Computed values

Task: estimate the PBE+U result for CsPtFeF5 (space group Imma).
Answer: theoretical gap between filled and empty bands at the mesh's k-points, which can be wider than the band gap (0 if under 0.1 eV) 1.06 eV

Task: estimate the GGA-PBE result for HoMn₁₆Co₁₂ (space group No. 217) (remark: 4f levels left out).
Answer: theoretical gap between filled and empty bands at the mesh's k-points, which can be wider than the band gap (0 if under 0.1 eV) 0.00 eV

Task: estimate the GGA-PBE result for Zr2Co3Pd3 (space group P63/mmc).
Answer: theoretical gap between filled and empty bands at the mesh's k-points, which can be wider than the band gap (0 if under 0.1 eV) 0.00 eV

Task: estimate the GGA-PBE result for W₄Ni₂B (space group No. 227).
Answer: theoretical gap between filled and empty bands at the mesh's k-points, which can be wider than the band gap (0 if under 0.1 eV) 0.00 eV

Q: What does PBE+U give for Ba₂SrMn₂O₇ (space group No. 139)?
A: The theoretical gap between filled and empty bands at the mesh's k-points, which can be wider than the band gap (0 if under 0.1 eV) is 0.00 eV.

Task: estimate the GGA-PBE result for RhCo₃Al₁₀ (space group No. 194).
Answer: theoretical gap between filled and empty bands at the mesh's k-points, which can be wider than the band gap (0 if under 0.1 eV) 0.00 eV

Q: What does PBE+U give for Gd₃ReO₇ (space group No. 63)?
A: The theoretical gap between filled and empty bands at the mesh's k-points, which can be wider than the band gap (0 if under 0.1 eV) is 0.00 eV.

Q: What does r²SCAN give for K₃VO₃F₂ (space group No. 42)?
A: The theoretical gap between filled and empty bands at the mesh's k-points, which can be wider than the band gap (0 if under 0.1 eV) is 3.82 eV.

Q: What does GGA-PBE give for W2Fe21C6 (space group Fm-3m)?
A: The theoretical gap between filled and empty bands at the mesh's k-points, which can be wider than the band gap (0 if under 0.1 eV) is 0.00 eV.

Task: estimate the r²SCAN result for Sr5NiV4O14 (space group P1).
Answer: theoretical gap between filled and empty bands at the mesh's k-points, which can be wider than the band gap (0 if under 0.1 eV) 0.46 eV

Q: What does r²SCAN give for AgCr₂Ga₃O₈ (space group No. 53)?
A: The theoretical gap between filled and empty bands at the mesh's k-points, which can be wider than the band gap (0 if under 0.1 eV) is 0.00 eV.

Q: What does PBE+U give for RbFe₃F₁₀ (space group No. 121)?
A: The theoretical gap between filled and empty bands at the mesh's k-points, which can be wider than the band gap (0 if under 0.1 eV) is 2.96 eV.